PdZn3 (P63/mmc) by DFT (r2SCAN) → average volume per atom 13.9 Å^3/atom
Mg4GeSe2S3 (Cm) by DFT (r2SCAN) → average volume per atom 19.3 Å^3/atom
GaB3P3Sb (Cm) by MS-B86bl → average volume per atom 15.3 Å^3/atom
Fe3Ni (P63/mmc) by SevenNet-l3i5 (machine-learned potential) (remark: not the ground state) → average volume per atom 11.7 Å^3/atom
TlSiS3 (P-31m) by DFT (LDA) → average volume per atom 21.3 Å^3/atom
W2Nb (Cmmm) by r²SCAN+D3(BJ) → average volume per atom 16.3 Å^3/atom
NaLi2Se8S (Imm2) by DFT-PBEsol → average volume per atom 22.1 Å^3/atom
C5Ge4Si3 (P3m1) by DFT (r2SCAN) → average volume per atom 12.7 Å^3/atom
In2PbGeTe2 (Cm), +1% biaxial strain in the (001) plane by vdW-DF3-opt2 → average volume per atom 35.3 Å^3/atom
BaCaSeS (P1) by DFT (r2SCAN) → average volume per atom 29.5 Å^3/atom
La2Zn2PSbO2 (P4mm), -1.5% uniaxial strain along [100] by PET-OMAD-S (machine-learned potential) → average volume per atom 18.9 Å^3/atom
Mo8Pd (I4/mmm) by SG4 → average volume per atom 15.4 Å^3/atom
LiVS3 (P1) by DFT (r2SCAN) → average volume per atom 22.5 Å^3/atom
Mo3SSe4Te (Cm), -1.2% biaxial strain in the (100) plane by GFN1-xTB (tight binding) (remark: doubtful: it relaxed to a cell whose proportions differ from the given one's by over 8%) → average volume per atom 19.3 Å^3/atom
InAl4GaN6 (Cm) by DFT (r2SCAN) → average volume per atom 11.3 Å^3/atom
Y10PN (P2/m), +2% biaxial strain in the (001) plane by PET-OMat-S (machine-learned potential) → average volume per atom 29.6 Å^3/atom
Cs2HfBr2I4 (C2/m) by DFT (r2SCAN) → average volume per atom 43.1 Å^3/atom
MgCuZnCdSe4 (I-4), at 6 GPa by PET-OMAD-S (machine-learned potential) → average volume per atom 21.9 Å^3/atom
ScAl5N6 (P-4m2), +0.8% biaxial strain in the (110) plane by PET-MAD-S 1.6 (machine-learned potential) → average volume per atom 11.1 Å^3/atom
LaCuPt2Zn2 (Cccm) by hybrid DFT (HSE06) → average volume per atom 17.7 Å^3/atom
TaNbMn (Ima2) by DFT-PBEsol → average volume per atom 15.5 Å^3/atom
Pt4Cu (I4/m) by optB86b-vdW → average volume per atom 14.7 Å^3/atom
Sc4CNO2 (I4/mmm) by MACE-MPA-0 (machine-learned potential) → average volume per atom 11.6 Å^3/atom
PdCoO2 delafossite, +2.4% biaxial strain in the (0001) plane by DFT-PBEsol → average volume per atom 10.4 Å^3/atom